Simulation summary

Compound & Symmetry & Theory & Result \\
\hline
SrCoNpO$_{5}$ & No. 15 & r2SCAN+U & magnetisation 0.38 T \\
NbRhPd$_{2}$ & No. 123 & r²SCAN & bulk modulus 234 GPa \\
TaCuZn & I4mm & r²SCAN & volume 14.3 Å³/atom \\
CaF$_{2}$ & No. 136 & r²SCAN & mean electron effective mass 0.61 m_e \\
Ca4MgTe5 & R-3m & r2SCAN+rVV10 shifted to the HSE06 gap & theoretical onset above band gap 1.13 eV; onset of direct absorption at 10 per μm 3.60 eV; direct absorption at 589 nm 0.00 per μm; efficiency of an ideal solar cell 0.5 μm thick by direct absorption 1.2 % \\
CoSbO$_{4}$ & No. 65 & r2SCAN+U & quadrupole coupling size (Sb) 128 MHz; highest NQR line (Sb) 34.7 MHz \\
LaRhCuAl$_{2}$ & No. 129 & r²SCAN & field gradient Vzz (La) -1.81 ×10²¹ V/m²; field gradient's asymmetry (La) 0.00; quadrupole coupling size (La) 9.00 MHz; highest NQR line (La) 1.93 MHz; field gradient Vzz (Rh) 9.07 ×10²¹ V/m²; field gradient's asymmetry (Rh) 0.00 \\
Cs$_{2}$PdBr$_{2}$F$_{4}$ & No. 139 & r2SCAN+rVV10 & electrons per atom (filled shells, Cs 5p) 6.0; band centre from the valence band top (filled shells, Cs 5p) -5.97 eV; electrons per atom (filled shells, Pd 4d) 7.9; band centre from the valence band top (filled shells, Pd 4d) -3.42 eV; electrons per atom (filled shells, Br 4p) 5.3; band centre from the valence band top (filled shells, Br 4p) -1.01 eV \\